r²SCAN ΔSCF on r²SCAN+rVV10 geometries run on ZrO2(001) (monoclinic, hydroxylated, bridging OH at 7.5 nm⁻²), C atom (in C8H24N4Ta; bonded to 3 H and N; one of 8 alike) of the adsorbed product of the step O-H* + Ta(NMe2)5 → O-Ta(NMe2)4* + HNMe2, surface coverage 0.93 nm⁻² (remark: its lab check passed, but had no case like this; the product may have lower forms) finished: C 1s core ionization energy (relative to the vacuum level of the surface with no adsorbate, calibrated using one experimental peak) = 290.30 eV
PBEsol ΔSCF on r²SCAN+rVV10 geometries run on bare β-Si3N4(0001), C atom (bonded to 3 H and C; C-C 1.53 Å) of intact adsorbed Ru(EtCp)2, coverage 0.67 per nm² (remark: its lab check passed, but had no case like this; the surface is metastable, as it has a lower form; partly dissociated, with a bond stretched by over 18%) finished: C 1s core ionization energy (relative to the vacuum level of the surface with no adsorbate, calibrated using one experimental peak) = 290.46 eV
PBEsol ΔSCF on r²SCAN+rVV10 geometries run on bare, unpassivated NiSi(010) (space group No. 62, Pnma setting, b shortest), C atom (bonded to H, C and Co, and to Si of the surface) of intact adsorbed dicobalt hexacarbonyl tert-butylacetylene, surface coverage 0.44 nm⁻² (remark: its lab check passed, but had no case like this; the thin slab distorts; the surface is metastable, as it has a lower form; partly dissociated, with a bond stretched by over 18%; a bond of the surface opens) finished: BE(C 1s) relative to the Fermi edge with single-line experimental calibration = 283.12 eV
PBEsol ΔSCF on r²SCAN+rVV10 geometries run on adsorbate-free Co(0001), C atom (in C11H10Co2O5; bonded to O and Co, and to Co of the surface) of the adsorbed product of the step CCTBA → CO* + C11H10Co2O5* (CCTBA dissociates at its Co-C bond), surface coverage 1.19 nm⁻² (remark: its lab check passed, but had no case like this; the product may have lower forms) finished: BE(C 1s) relative to the Fermi edge with single-line experimental calibration = 285.72 eV
HSE06 ΔSCF on r²SCAN+rVV10 geometries run on α-cristobalite SiO2(101) surface with 4.9 single silanol groups per nm², C atom (in C5H12CuNO; bonded to 3 H and N; 1.3 Å above the adsorbate-free surface's top heavy atom) of the adsorbed product of the step O-H* + Cu(dmap)2 → O-Cu(dmap)* + Hdmap (dmap = 1-dimethylamino-2-propoxo), surface coverage 0.61 nm⁻² (remark: its lab check passed, but had no case like this; the product may have lower forms) finished: C 1s core ionization energy (relative to the vacuum level of the surface with no adsorbate, calibrated using one experimental peak) = 291.73 eV
PBEsol ΔSCF on r²SCAN+rVV10 geometries run on adsorbate-free Mo(110), C atom (bonded to H and 2 C, and to 2 Mo of the surface; one of 2 alike) of intact adsorbed Ru(acac)3, surface coverage 0.65 nm⁻² (remark: its lab check passed, but had no case like this; partly dissociated, with a bond stretched by over 18%; at best metastable, as a reacted form is lower) finished: BE(C 1s) relative to the Fermi edge with single-line experimental calibration = 284.50 eV
r²SCAN ΔSCF on r²SCAN+rVV10 geometries run on adsorbate-free W(110), C atom (bonded to N and 2 C, and to W of the surface; C-N 1.41 Å, C-C 1.42 to 1.45 Å, C-surface W 2.20 Å) of intact adsorbed benzotriazole, surface coverage 0.88 nm⁻² (remark: its lab check passed, but had no case like this) finished: BE(C 1s) relative to the Fermi edge with single-line experimental calibration = 285.43 eV
PBEsol ΔSCF on r²SCAN+rVV10 geometries run on Si(100)-(2×1), with one OH and one H on each dimer, and every OH on the same side of the row, C atom (in C4H12O4Ti; bonded to 3 H and O; C-O 1.40 Å; one of 3 alike) of reacted Ti(OMe)4 (turned into C4H13O5Ti (with OH from the slab, on Si)), coverage 0.85 per nm² (remark: its lab check passed, but had no case like this; the surface is metastable, as it has a lower form; other products may be lower) finished: C 1s core ionization energy (relative to the vacuum level of the surface with no adsorbate, calibrated using one experimental peak) = 291.27 eV
PBEsol ΔSCF on r²SCAN+rVV10 geometries run on Ru(0001) with a quarter monolayer of atomic oxygen adsorbed at hcp hollows in a (2×2) arrangement, C atom (in a molecule with no bond to the surface; bonded to 3 H and Si; 3.2 Å above the adsorbate-free surface's top heavy atom; one of 2 alike) of intact adsorbed SiMe3(OMe), surface coverage 0.99 nm⁻² (remark: its lab check passed, but had no case like this; the hole is probably overscreened in this small cell) finished: BE(C 1s) relative to the Fermi edge with single-line experimental calibration = 284.47 eV
r²SCAN ΔSCF on r²SCAN+rVV10 geometries run on amorphous Al2O3 bearing 7.2 OH groups per square nanometer, C atom (in C2H5Zn; bonded to 3 H and C) of the adsorbed product of the step O-H* + ZnEt2 → O-ZnEt* + C2H6, surface coverage 0.90 nm⁻² (remark: its lab check passed, but had no case like this; one small patch, and a learned potential made the glass; the surface is metastable, as it has a lower form; the product may have lower forms) finished: C 1s core ionization energy (relative to the vacuum level of the surface with no adsorbate, calibrated using one experimental peak) = 290.07 eV
RPBE ΔSCF on r²SCAN+rVV10 geometries run on 0.25 ML O(fcc)/Ir(111)-(2×2), C atom (in C4H11NSi; bonded to 2 H, N and C; one of 2 alike) of reacted SiH3(NEt2) (split into C4H11NSi (on Ir and O), OH (with O from the slab, with no bond to the surface) and H (on Ir)), surface coverage 0.98 nm⁻² (remark: its lab check passed, but had no case like this; other products may be lower) finished: BE(C 1s) relative to the Fermi edge with single-line experimental calibration = 284.97 eV
PBEsol ΔSCF on r²SCAN+rVV10 geometries run on amorphous HfO2 with 6.7 F per nm², C atom (bonded to 3 H and N; one of 8 alike) of intact adsorbed Hf(NMe2)4, coverage 0.84 per nm² (remark: its lab check passed, but had no case like this; one small patch, and a learned potential made the glass; the surface is metastable, as it has a lower form) finished: C 1s core ionization energy (relative to the vacuum level of the surface with no adsorbate, calibrated using one experimental peak) = 291.49 eV
HSE06 ΔSCF on r²SCAN+rVV10 geometries run on amorphous InGaZnO4 bearing 6.9 OH groups per square nanometer, C atom (in C8H19N2Ta; bonded to N and 3 C) of the adsorbed product of the step O-H* + O-Ta(NtBu)(NEt2)2* → (O)2Ta(NtBu)(NEt2)* + HNEt2 (earlier: Ta(NtBu)(NEt2)3 binds at O-H and loses NEt2 as HNEt2), surface coverage 0.86 nm⁻² (remark: its lab check passed, but had no case like this; one small patch, and a learned potential made the glass; the surface is metastable, as it has a lower form; the product may have lower forms) finished: C 1s core ionization energy (relative to the vacuum level of the surface with no adsorbate, calibrated using one experimental peak) = 290.15 eV
HSE06 ΔSCF on r²SCAN+rVV10 geometries run on bare β-Ga2O3 (010) surface, C atom (bonded to O and 2 C) of intact adsorbed acetylacetone (enol), surface coverage 0.73 nm⁻² (remark: its lab check passed, but had no case like this; the surface is metastable, as it has a lower form; at best metastable, as a reacted form is lower; a bond of the surface opens; less sure, as electrons probably drifted into a level that the hole pulls down) finished: C 1s core ionization energy (relative to the vacuum level of the surface with no adsorbate, calibrated using one experimental peak) = 293.20 eV
PBEsol ΔSCF on r²SCAN+rVV10 geometries run on bare (100) face of MgO, C atom (bonded to 3 H and C; one of 4 alike) of intact adsorbed Hf(NEtMe)4, surface coverage 0.71 nm⁻² (remark: its lab check passed, but had no case like this) finished: C 1s core ionization energy (relative to the vacuum level of the surface with no adsorbate, calibrated using one experimental peak) = 289.26 eV
r²SCAN ΔSCF on r²SCAN+rVV10 geometries run on a-Si2N2O with 1.7 NH2/nm², 3.4 OH/nm² and 3.4 NH/nm², C atom (bonded to 3 H and In; one of 3 alike) of intact adsorbed InMe3, surface coverage 0.85 nm⁻² (remark: its lab check passed, but had no case like this; one small patch, and a learned potential made the glass; the surface is metastable, as it has a lower form) finished: C 1s core ionization energy (relative to the vacuum level of the surface with no adsorbate, calibrated using one experimental peak) = 288.16 eV
PBEsol ΔSCF on r²SCAN+rVV10 geometries run on hydroxylated anatase TiO2(001) slab with 4.7 terminally bound OH per nm² of surface, C atom (in C6H15O3Ti; bonded to 2 H, O and C; one of 3 alike) of the adsorbed product of the step O-H* + Ti(OEt)4 → O-Ti(OEt)3* + EtOH, surface coverage 0.78 nm⁻² (remark: its lab check passed, but had no case like this; the real surface's full reconstruction is left out; the product may have lower forms) finished: C 1s core ionization energy (relative to the vacuum level of the surface with no adsorbate, calibrated using one experimental peak) = 291.78 eV
PBEsol ΔSCF on r²SCAN+rVV10 geometries run on bare (110) face of GaAs, C atom (bonded to 3 H and Ga; C-Ga 1.96 Å) of intact adsorbed GaMe3, surface coverage 0.74 nm⁻² (remark: its lab check passed, but had no case like this; at best metastable, as a reacted form is lower) finished: C 1s core ionization energy (relative to the vacuum level of the surface with no adsorbate, calibrated using one experimental peak) = 288.24 eV
RPBE ΔSCF on r²SCAN+rVV10 geometries run on bare TiN(100), C atom (in C4H10AlO; bonded to 3 H and Al) of the adsorbed product of the step AlMe2(OiPr) → AlMe(OiPr)* + Me*, coverage 0.86 per nm² (remark: its lab check passed, but had no case like this; the program warned about the relaxation's electronic state; the product may have lower forms; the hole is probably overscreened in this small cell) finished: BE(C 1s) relative to the Fermi edge with single-line experimental calibration = 284.73 eV
PBEsol ΔSCF on r²SCAN+rVV10 geometries run on 0.25 ML O(fcc)/Pt(111)-(2×2), C atom (in C9H9O3Ru; bonded to O and Ru, and to Pt of the surface; C-O 1.17 Å, C-Ru 2.18 Å, C-surface Pt 2.02 Å) of the adsorbed product of the step Ru(dmbd)(CO)3 → C9H9O3Ru* + H* (Ru(dmbd)(CO)3 dissociates at a C-H bond of one of the diene's methyls; dmbd = 2,3-dimethylbutadiene), surface coverage 0.94 nm⁻² (remark: its lab check passed, but had no case like this; the program warned about the relaxation's electronic state; the product may have lower forms) finished: BE(C 1s) relative to the Fermi edge with single-line experimental calibration = 285.64 eV
HSE06 ΔSCF on r²SCAN+rVV10 geometries run on bare (10-10) face of AlN, C atom (in C9H17N2Zr; bonded to 3 H and N; one of 4 alike) of reacted ZrCp(NMe2)3 (split into C9H17N2Zr (on Al and N) and C2H6N (on Al)), surface coverage 0.59 nm⁻² (remark: its lab check passed, but had no case like this; other products may be lower) finished: C 1s core ionization energy (relative to the vacuum level of the surface with no adsorbate, calibrated using one experimental peak) = 290.52 eV
r²SCAN ΔSCF on r²SCAN+rVV10 geometries run on adsorbate-free Cu(111), C atom (in C2H6N; bonded to 3 H and N; one of 4 alike) of the adsorbed product of the step Ti(NMe2)3* → Ti(NMe2)2* + NMe2* (earlier: Ti(NMe2)4 dissociates at its bond to NMe2), surface coverage 1.14 nm⁻² (remark: its lab check passed, but had no case like this; the product may have lower forms) finished: BE(C 1s) relative to the Fermi edge with single-line experimental calibration = 285.18 eV
HSE06 ΔSCF on r²SCAN+rVV10 geometries run on (0001) surface of 4H-SiC with every top-layer Si atom terminated by a single OH, C atom (bonded to 3 H and Al; one of 2 alike) of intact adsorbed AlMe2(OiPr), surface coverage 1.02 nm⁻² (remark: its lab check passed, but had no case like this; an idealized termination) finished: C 1s core ionization energy (relative to the vacuum level of the surface with no adsorbate, calibrated using one experimental peak) = 287.83 eV, C 1s relative binding energy (substrate line set to zero) = -0.02 eV
HSE06 ΔSCF on r²SCAN+rVV10 geometries run on bare (10-10) face of GaN, C atom (bonded to 3 H and N; one of 2 alike) of intact adsorbed HNMe2, surface coverage 1.01 nm⁻² (remark: its lab check passed, but had no case like this) finished: C 1s core ionization energy (relative to the vacuum level of the surface with no adsorbate, calibrated using one experimental peak) = 291.52 eV